Simulation summary

## clean (-111) facet of m-HfO2, etch step CH3F(g) → CH3 (on 1 O) + F (on 1 Hf) (CH3F breaking its C-F bond), lateral cell area of 1.31 nm²
rev-vdW-DF2//r2SCAN+rVV10 results
remark: not checked against measurements
activation energy Ea, referenced to the adsorbed state: 1.38 eV
energy of the transition state relative to the isolated reactants: 0.75 eV
reverse barrier: 2.61 eV

## reaction Ru(chd)(CO)3* → Ru(CO)3* + chd* on Ru(0001) precovered with 7.5 O per nm², 1.59 nm² cell, chd: 1,3-cyclohexadiene
rev-vdW-DF2 results
remark: this method missed its lab check on clean surfaces' barriers; only an estimate, as no saddle converged
intrinsic activation energy of the surface step, from the adsorbed reactant: 2.43 eV
transition-state energy referenced to the vapor-phase reactant: -0.19 eV

## a-In–Ga–Zn–O with cation ratio In:Ga:Zn = 3:1:1, In atom (bonded to 5 O; 3.69 Å from the defect) at an O vacancy holding one H (charge -1; as H on metal; the missing O was bonded to 2 In and 1 Zn; nearest metals Ga at 1.1 Å, Zn at 1.8 Å, Zn at 2.0 Å, In at 3.3 Å and Zn at 3.4 Å)
r2SCAN meta-GGA results
remark: not checked against measurements; a learned potential made the glass; it may ionize in a larger cell; metals trap two of the electrons, and in HSE06 such forms are almost never as stable as charge +1; without the cell's charged background, about 0.2 eV higher per unit of positive charge; with the core hole its sign may differ
In 1s binding energy shift in the initial-state approximation, relative to the In mean in the pristine film: 0.04 eV
initial-state In 1s core-level binding energy shift relative to the same atom in the defect-free structure: -0.10 eV

## wurtzite CoO(0001) with 5.7 bridging OH per nm² (a model of native cobalt oxide), reaction MoF6 → MoF5* + F*, in-plane cell area 1.40 nm², pressure of the gas 10 Pa
transition-state theory on HSE06-D3(BJ)//r2SCAN+rVV10 results
remark: r2SCAN+rVV10 missed its lab check on sticking probabilities; a higher saddle may lie on the way; a lower path may exist; a structure isn't fully relaxed; its electronic state is in doubt; other bonds change too; the saddle may be that of another motion
log10 of the back-reaction rate constant in s⁻¹ at 250 °C: 9.1

## amorphous InGaZnO4 (cooled at 270 K/ps), O vacancy (charge +1; the missing O was bonded to 2 In and 2 Zn; nearest metals Zn at 1.9 Å, In at 2.2 Å, In at 2.3 Å, Zn at 2.5 Å and Zn at 3.2 Å)
HSE06 on r2SCAN geometries results
remark: not checked against measurements; a learned potential made the glass; this form is never the stable one in HSE06
rms EPR linewidth ΔB_rms (whole pattern, In, Ga and H hyperfine structure): 173.7 mT
square root of the second central moment of the full EPR spectrum due to In, Ga and H hyperfine interactions without the nucleus contributing most: 35.7 mT
PR_spin (fraction of cell, ≈170 atoms): 0.078

## Langmuir–Hinshelwood step N(CH3)2* + NH3* → HN(CH3)2* + NH2* on W(110)
rev-vdW-DF2 results
remark: not checked against measurements
reaction energy with each species adsorbed separately: -0.14 eV

## hafnon (HfSiO4), oxygen vacancy defect, spin-polarized, total moment 1 μB at charge state +1 and 0 μB at charge state 0
r2SCAN meta-GGA results
remark: one charge is never the lowest (negative U); such barriers missed their lab check, and real ones can be far lower
classical electron capture barrier at charge +1 from the configuration coordinate diagram: 1.15 eV
Marcus activation energy for electron capture by the defect in charge state +1: 0.99 eV
height of the crossing point above the initial-state minimum in the configuration coordinate diagram, hole capture at q = 0: 0.17 eV
activation barrier for capture of a hole at charge 0, Marcus model: 0.14 eV

## gallium zinc oxide (amorphous, 1 Ga per 1 Zn), Ga atom (neighbours O at 1.77 and 1.83 Å; H at 1.75 Å; nearest metal Zn at 2.62 Å; 1.63 Å from the defect) with the most spin in its sphere at an O vacancy holding one H (charge 0; as H on metal; the missing O was bonded to 2 Ga and 1 Zn; nearest metals Ga at 1.6 Å, Ga at 1.9 Å, Zn at 2.5 Å, Zn at 3.0 Å and Zn at 3.3 Å)
r2SCAN meta-GGA results
remark: a learned potential made the glass; this form is never the stable one in HSE06
s-projected atomic spin population (PAW sphere): 0.103 electrons
p-orbital spin population in the atom's PAW sphere: 0.111 electrons
nd↑ − nd↓ in the atom's PAW sphere: 0.007 electrons